a free-standing (-111) film of 6 cation layers cut from monoclinic (P21/c) HfO2, bare, doped with 1 Mg for Hf and 1 O vacancy per 44 Å² cell, dopants in the outermost cation layer by r²SCAN+rVV10 (remark: not checked against measurements) -> average change in bond vectors upon doping, cation layer 1 counted from the surface near the dopants 0.43 angstrom, average change in bond vectors upon doping, cation layer 2 counted from the surface near the dopants 0.09 angstrom, average change in bond vectors upon doping, cation layer 3 counted from the surface near the dopants 0.03 angstrom, average change in bond vectors upon doping, cation layer 4 counted from the surface near the dopants 0.01 angstrom, average change in bond vectors upon doping, cation layer 5 counted from the surface near the dopants 0.01 angstrom, average change in bond vectors upon doping, cation layer 6 counted from the surface near the dopants 0.01 angstrom